According to r2SCAN+U, BaFe2(PO4)2 in P1 has a hole mass along the a-axis of 5.1 m₀.
According to r2SCAN, Na3In3RhO8 in R-3m has an in-plane (ab) hole effective mass of 5.6 m₀.
According to r2SCAN+rVV10, Tl₃NpPu₂Te₆ in No. 12 has a hole effective mass mh* at 9° to the [101] axis of 0.49 m₀, a m*h,b of 0.65 m₀ and a hole effective mass mh* at 14° to the [10−1] axis of 1.1 m₀.
According to r2SCAN+rVV10, C₁₈H₁₈O₂ in No. 2 has a mh at 24° to the (100) plane normal of 3.8 m₀ and a hole band mass in a direction inclined at 20° to [001] of 5.8 m₀.
According to r2SCAN+rVV10, C₁₆H₈O₁₀V₂ in No. 98 has an in-plane (ab) hole effective mass of 18 m₀ and a m*h,∥c of 6.7 m₀.
According to r2SCAN, YbNbO₄ in No. 15 has a mh at 5° to the (100) plane normal of 2.3 m₀, a hole band mass in a direction inclined at 5° to [001] of 4.5 m₀ and a m*h,b of 15 m₀.
According to r2SCAN+rVV10, C₃H₄CdIN₃S in No. 14 has a hole effective mass mh* at 10° to the [10−1] axis of 2.0 m₀, a hole effective mass mh* at 26° to the [101] axis of 5.4 m₀ and a m*h,b of 5.9 m₀.
At the r2SCAN+U+rVV10 level, MnSb2F8 in C2/m shows a valence-band hole effective mass at an angle of 23° to the reciprocal axis c* of 6.7 m₀, a m*h,b of 7.9 m₀ and a hole effective mass mh* at 2° to the [10−1] axis of 34 m₀.
At the r2SCAN+rVV10 level, K₂USnSe₄ in No. 10 shows a m*h,b of 0.64 m₀.
At the r2SCAN+rVV10 level, CsKPtBi₂ in No. 51 shows a m*h,b of 0.083 m₀, a m*h,∥c of 1.3 m₀ and a hole mass along the a-axis of 1.9 m₀.
At the r2SCAN+rVV10 level, LaMg₃Bi₃ in No. 176 shows an in-plane (ab) hole effective mass of 0.89 m₀ and a m*h,∥c of 0.11 m₀.
According to r2SCAN, K₃AlO₃ in No. 12 has a hole effective mass mh* at 4° to the [101] axis of 11 m₀, a hole effective mass mh* at 8° to the [10−1] axis of 27 m₀ and a m*h,b of 28 m₀.